[PET-MAD-S 1.6 (machine-learned potential)] Rb2GeClI2Br [Immm, orthorhombic]: average volume per atom = 37.8 Å³ per atom
[PET-OMAD-S (machine-learned potential)] Ru3Pd3Al4Ga2 [C2/m, monoclinic]: formation energy from the elements = -0.75 eV/atom
[DFT-r2SCAN] La6Al7 [R-3m], Y substituting for La (16-fold site), 1 in 12: substitution energy = 0.14 eV
[r2SCAN+D3(BJ)-ATM] hafnium germanate (HfGeO4) [P4/nbm, tetragonal], (100) slab, film thickness 12.7 Å: ionization potential (IP) = 7.86 eV
[optPBE-vdW] Fe13Co2Pt [P4/mmm], Ni substituting for Fe (site 4 of 4), 3.85% Ni: density of electronic states g(E) within roughly 0.4 eV on either side of the Fermi level = 0.788 states/eV per atom, DOS spin polarization near EF = -27.17 %, net spin magnetization integrated over the cell = 73.09 μ_B, maximum local spin moment = 2.654 μ_B
[DFT-r2SCAN] TiMo2Al [F-43m, cubic], (110) slab, film thickness 11.0 Å: mean nearest-neighbor separation = 2.648 Å, film thickness t from the outermost nuclear positions = 9.064 Å, minimum nearest-neighbour distance = 2.538 Å
[r2SCAN+SOC] Ti2Ga3 [P4/m], (100) surface, 21.7 Å film (remark: doubtful: it includes the strain energy of another functional's geometry): surface energy = 1.66 J m⁻²
[DFT-HSE06] Sr3Sc2O5Te [P4/mmm, tetragonal], P incorporated on the O sublattice (4-fold site), 20% P substitution: calculated widest gap in the density of states around EF = 0.563 eV, calculated energy gap between occupied and unoccupied states = 0.000 eV
[PET-OMAD-S (machine-learned potential)] ZrPtSi2 [P2_1/m, monoclinic], neutral Si self-interstitial, 32-atom host supercell, chemical potentials taken from the elemental phases: E_f = 2.89 eV
[r2SCAN+D3(BJ)-ATM] K2CdSn [Cmcm, orthorhombic], neutral Sn self-interstitial, 32-atom host supercell, chemical potentials taken from the elemental phases (remark: doubtful: it includes the strain energy of another functional's geometry): E_f = 1.06 eV
[DFT-HSE06] cesium strontium chloride (CsSrCl3) [P4/mbm, tetragonal]: cell parameter a = 7.909 Å, unit-cell edge length c = 5.763 Å, ρ = 3.011 g/cm^3, mean nearest-neighbor separation = 3.018 Å, average nearest-neighbor distance around Cs (CN = 8) = 3.770 Å
[PET-MAD-S 1.6 (machine-learned potential)] ordered Al2Te0.5S1.5Se [Cm, monoclinic]: bulk elastic modulus = 30 GPa
[HISS] W3Mo2Ni [Amm2, orthorhombic], (010) slab, film thickness 4.8 Å (remark: doubtful: it includes the strain energy of another functional's geometry): surface energy = 3.69 J m⁻²
[PET-MAD-S 1.6 (machine-learned potential)] Pt2Pd3Cu [P4/mmm], (110) surface, 3.9 Å film: surface energy = 1.90 J m⁻²
[DFT-r2SCAN] La2BiSbTe2 [P-4m2], neutral Bi-on-Te antisite, 24-atom cell: average nearest-neighbor outward relaxation at the defect site = 0.049 Å, maximum host-atom displacement Δr_max = 0.075 Å
[DFT-HSE06] La6NO5 [C2/m, monoclinic], (010) slab, film thickness 5.4 Å: E_vac − EF = 2.60 eV
[PET-OMat-S (machine-learned potential)] Rb4HCl2Br [P2/m], neutral Cl vacancy (site 2 of 2), 32-atom cell, from the pure elements: E_f = 4.35 eV
[DFT (LDA)] Ca2RuZn3 [R-3m]: density of electronic states g(E) within roughly 0.4 eV on either side of the Fermi level = 0.515 states/eV per atom
[PET-OMat-S (machine-learned potential)] lead diselenide (PbSe2) [I4/mcm, tetragonal], Be incorporated on the Pb sublattice, substitution level 1/8: substitution energy = 0.86 eV
[HSEsol] MnCo3 [I4/mmm, tetragonal], (100) slab, film thickness 3.5 Å (remark: doubtful: it includes the strain energy of another functional's geometry): surface energy = 1.66 J m⁻²
[DFT-r2SCAN] Zr2TiMoC4 [P-1], P substituting for C (next to 2 Mo, 1 Ti and 3 Zr), 1 in 16: substitution energy = 0.36 eV
[HSEsol] ordered PbSe0.5Te0.5 [Pmn2_1, orthorhombic], (010) slab, film thickness 12.6 Å (remark: doubtful: it includes the strain energy of another functional's geometry): surface energy = 0.20 J m⁻²
[HSE06+D3(BJ)] AgCN4H4 [P-1, triclinic]: calculated widest gap in the density of states around EF = 4.082 eV, calculated energy gap between occupied and unoccupied states = 4.082 eV
[r2SCAN+rVV10] Y2Co2Zn [Immm, orthorhombic], Pt incorporated on the Co sublattice, substitution level 1/12: substitution energy = -3.20 eV